A hole trapped by its own lattice distortion in KAgHfTe₂Se (P2₁/m) was studied in r2SCAN+rVV10 (remark: no self-trapped carrier was found), where its energy gain of the trapped state over the delocalized state equals 0.00 eV.
A self-localized electron in Sc₂Se₃ (Fddd) was studied in r2SCAN (remark: no self-trapped carrier was found), where its energy gain of the trapped state over the delocalized state equals 0.00 eV.
Within r2SCAN, a hole trapped by its own lattice distortion in TlPt₂Se₃ (P3̄m1) (remark: no self-trapped carrier was found) is found to have an energy gain of the trapped state over the delocalized state of 0.00 eV.
Within r2SCAN, a hole trapped by its own lattice distortion in Ta₂Pd₃Se₈ (Pbam) (remark: no self-trapped carrier was found) is found to have an energy gain of the trapped state over the delocalized state of 0.00 eV.